Simulation summary

1. Mg4PtCu in I422: r2SCAN interband ε2 (0.5 eV) 94, interband ε2 (0.75 eV) 45, interband ε2 (1 eV) 30, interband ε2 (1.25 eV) 26, interband ε2 (1.5 eV) 21, interband ε2 (2 eV) 14
2. Sr₂Au₃InAl₄ in P4̄m2, tetragonal: r2SCAN interband ε2 (3 eV) 8.9, interband ε2 (5 eV) 5.5
3. Sr₆PdZn₅ in Cmmm, orthorhombic: r2SCAN interband ε2 (3 eV) 5.8, interband ε2 (5 eV) 4.2
4. H₂I₃ in Fdd2, orthorhombic: r2SCAN+rVV10 interband ε2 (0.5 eV) 8.3, interband ε2 (0.75 eV) 2.1, interband ε2 (1 eV) 1.1, interband ε2 (1.25 eV) 0.94, interband ε2 (1.5 eV) 0.64, interband ε2 (2 eV) 0.16
5. ScZrRu₂ in Fm3̄m, cubic: r2SCAN interband ε2 (0.5 eV) 34, interband ε2 (0.75 eV) 25, interband ε2 (1 eV) 8.4, interband ε2 (1.25 eV) 8.1, interband ε2 (1.5 eV) 21, interband ε2 (2 eV) 19
6. ZrPd₉Bi₂ in P4/mmm, tetragonal: r2SCAN interband ε2 (3 eV) 15, interband ε2 (5 eV) 7.3
7. ordered AgIn₀.₅Ga₀.₅ in R3̄m, rhombohedral: r2SCAN interband ε2 (0.5 eV) 67, interband ε2 (0.75 eV) 37, interband ε2 (1 eV) 27, interband ε2 (1.25 eV) 18, interband ε2 (1.5 eV) 13, interband ε2 (2 eV) 13
8. HfCuGa2 in P4/mmm: r2SCAN interband ε2 (0.5 eV) 20, interband ε2 (0.75 eV) 20, interband ε2 (1 eV) 20, interband ε2 (1.25 eV) 20, interband ε2 (1.5 eV) 18, interband ε2 (2 eV) 19
9. ZrNi₃Si₂ in P6/mmm, hexagonal: r2SCAN interband ε2 (0.5 eV) 34, interband ε2 (0.75 eV) 31, interband ε2 (1 eV) 26, interband ε2 (1.25 eV) 24, interband ε2 (1.5 eV) 19, interband ε2 (2 eV) 14
10. Ni₄InSi in Pmc2₁, orthorhombic: r2SCAN interband ε2 (0.5 eV) 60, interband ε2 (0.75 eV) 81, interband ε2 (1 eV) 55, interband ε2 (1.25 eV) 32, interband ε2 (1.5 eV) 27, interband ε2 (2 eV) 16
11. YHfAu6 in Pmm2: r2SCAN interband ε2 (3 eV) 9.8, interband ε2 (5 eV) 9.4
12. La₂Ni₃AuSi₄ in P4̄m2, tetragonal: r2SCAN interband ε2 (0.5 eV) 41, interband ε2 (0.75 eV) 29, interband ε2 (1 eV) 26, interband ε2 (1.25 eV) 23, interband ε2 (1.5 eV) 15, interband ε2 (2 eV) 13
13. Y2Pt2Zn15 in R-3m: r2SCAN interband ε2 (3 eV) 14, interband ε2 (5 eV) 6.6
14. ScRh₄CuAl₂ in P4/mmm, tetragonal: r2SCAN interband ε2 (0.5 eV) 40, interband ε2 (0.75 eV) 31, interband ε2 (1 eV) 29, interband ε2 (1.25 eV) 23, interband ε2 (1.5 eV) 23, interband ε2 (2 eV) 21
15. LaNiGe₂ in Cmcm, orthorhombic: r2SCAN interband ε2 (0.5 eV) 34, interband ε2 (0.75 eV) 27, interband ε2 (1 eV) 21, interband ε2 (1.25 eV) 20, interband ε2 (1.5 eV) 19, interband ε2 (2 eV) 16
16. Co₄Pd₃ in I4/mmm, tetragonal: r2SCAN interband ε2 (0.5 eV) 90, interband ε2 (0.75 eV) 66, interband ε2 (1 eV) 49, interband ε2 (1.25 eV) 42, interband ε2 (1.5 eV) 38, interband ε2 (2 eV) 19
17. SrMg₂Sn₂ in P2₁/m, monoclinic: r2SCAN interband ε2 (0.5 eV) 12, interband ε2 (0.75 eV) 25, interband ε2 (1 eV) 17, interband ε2 (1.25 eV) 17, interband ε2 (1.5 eV) 15, interband ε2 (2 eV) 19
18. LaYAu₂ in Amm2, orthorhombic: r2SCAN interband ε2 (0.5 eV) 88, interband ε2 (0.75 eV) 56, interband ε2 (1 eV) 35, interband ε2 (1.25 eV) 26, interband ε2 (1.5 eV) 22, interband ε2 (2 eV) 12
19. CaPdGa5 in P4/mmm: r2SCAN interband ε2 (0.5 eV) 66, interband ε2 (0.75 eV) 48, interband ε2 (1 eV) 47, interband ε2 (1.25 eV) 42, interband ε2 (1.5 eV) 39, interband ε2 (2 eV) 28
20. Y3Ag2Ge4 in C2/m: r2SCAN interband ε2 (3 eV) 14, interband ε2 (5 eV) 8.5
21. Y2Pt5Cu5 in Pmmm: r2SCAN interband ε2 (3 eV) 10, interband ε2 (5 eV) 6.8
22. Mg₂Rh₃Al in Cmmm, orthorhombic: r2SCAN interband ε2 (3 eV) 9.8, interband ε2 (5 eV) 5.4
23. AgZn4Ga in F-43m: r2SCAN interband ε2 (3 eV) 9.7, interband ε2 (5 eV) 2.6
24. Y₃Ru₂Pd in P4/mmm, tetragonal: r2SCAN interband ε2 (3 eV) 10, interband ε2 (5 eV) 9.0